trigonal IrScBaO6 (P312) was studied in LDA, where its density of states within about 0.4 eV of the Fermi energy equals 0.609 states/eV per atom, its spin polarization near the Fermi level equals 23.25 % and its largest atomic spin magnetic moment equals 0.829 μ_B.
Within rMS-RPBEl, K2BaTa3O9 (P-3m1) is found to have a density of states within about 0.4 eV of the Fermi energy of 0.146 states/eV per atom.
Within HSE06, a Sb dopant on a Sn site (Sb_Sn) in tetragonal Sn4Ir4Ca3 (I-42m) (1 in 12) is found to have a density of states within about 0.4 eV of the Fermi energy of 0.377 states/eV per atom.
Within PBEsol, a neutral Mn vacancy in TiMn2Sb (Fm-3m) (32-atom cell) is found to have a density of states within about 0.4 eV of the Fermi energy of 0.837 states/eV per atom, a spin polarization near the Fermi level of -53.44 %, a total spin magnetic moment of the cell of 8.439 μ_B and a largest atomic spin magnetic moment of 1.511 μ_B.
Within r²SCAN, neutral Ti on the Al site (Ti_Al) in rhombohedral Al2Nb2Ti3C3 (R-3m) (40-atom cell) is found to have a density of states within about 0.4 eV of the Fermi energy of 0.402 states/eV per atom.
Within AM05, orthorhombic Ga3Zr2Mg3 (Pmmm) is found to have a density of states within about 0.4 eV of the Fermi energy of 0.360 states/eV per atom.
Within r2SCAN+SOC, tetragonal AuInBaGe2 (I4mm) is found to have a density of states within about 0.4 eV of the Fermi energy of 0.348 states/eV per atom.
Within HSE06, tetragonal Ga4Ir4Sr3 (I-42m) is found to have a density of states within about 0.4 eV of the Fermi energy of 0.457 states/eV per atom.
Within r²SCAN, a neutral B interstitial in Sr4ZnIn (P4/mmm) (24-atom cell) is found to have a density of states within about 0.4 eV of the Fermi energy of 0.749 states/eV per atom.
Within r²SCAN, an In dopant on an Al site (In_Al) (6-fold site) in trigonal Al3Pt2 (P-3m1) (1 in 27) is found to have a density of states within about 0.4 eV of the Fermi energy of 0.183 states/eV per atom.
Rb substituting for Ba in BaLaZn2Si2 (P-3m1) (11.1% Rb) was studied in r2SCAN+SOC, where its density of states within about 0.4 eV of the Fermi energy equals 0.422 states/eV per atom.
Neutral La on the Ga site (La_Ga) (next to 7 Ga, 1 La and 6 Zn) in monoclinic Ga7Zn5La (C2) (26-atom cell) was studied in HSEsol, where its density of states within about 0.4 eV of the Fermi energy equals 0.326 states/eV per atom.
Within optB86b-vdW, monoclinic Ni2WTiSi2 (P2_1/m) is found to have a density of states within about 0.4 eV of the Fermi energy of 0.626 states/eV per atom.
orthorhombic Ru2V3TiSi4 (Amm2) was studied in r²SCAN, where its density of states within about 0.4 eV of the Fermi energy equals 0.871 states/eV per atom.
Within SCAN+rVV10, LaY2In9 (P4/mmm) is found to have a density of states within about 0.4 eV of the Fermi energy of 0.421 states/eV per atom.
Ca substituting for Co in C15 TiCo2 (Fd-3m) (1 in 16) was studied in TASK, where its density of states within about 0.4 eV of the Fermi energy equals 1.296 states/eV per atom.
tetragonal Rh4TiCa2As3 (P-4m2) was studied in rev-vdW-DF2, where its density of states within about 0.4 eV of the Fermi energy equals 0.607 states/eV per atom.
monoclinic Ni3GeSi2 (P2_1/m) was studied in r²SCAN, where its density of states within about 0.4 eV of the Fermi energy equals 0.296 states/eV per atom.
A neutral Ni-site vacancy (v_Ni) (site 1 of 3) in orthorhombic Ni5V3 (Pbam) (32-atom cell) was studied in PBEsol, where its density of states within about 0.4 eV of the Fermi energy equals 1.077 states/eV per atom.
Cu substituting for Ni (site 1 of 3) in Ni5AuAgIn5 (Cm) (1 in 15) was studied in HSE06, where its density of states within about 0.4 eV of the Fermi energy equals 0.341 states/eV per atom.
tetragonal AuPd26Nb9 (I4/mmm) was studied in r²SCAN, where its density of states within about 0.4 eV of the Fermi energy equals 0.483 states/eV per atom.
A neutral Zn-site vacancy (V_Zn) (site 1 of 4) in monoclinic Zn9Sc2Ca (C2/m) (36-atom cell) was studied in LDA, where its density of states within about 0.4 eV of the Fermi energy equals 0.635 states/eV per atom.
A Rh dopant on a Sc site (Rh_Sc) (8-fold site) in hexagonal Sc5Si3 (P6_3/mcm) (1 in 20) was studied in LDA, where its density of states within about 0.4 eV of the Fermi energy equals 0.708 states/eV per atom.
Within r²SCAN, neutral Zr on the Mg site (Zr_Mg) (site 4 of 5) in tetragonal ZrMg14Ca (P4/mmm) (32-atom cell) is found to have a density of states within about 0.4 eV of the Fermi energy of 0.562 states/eV per atom.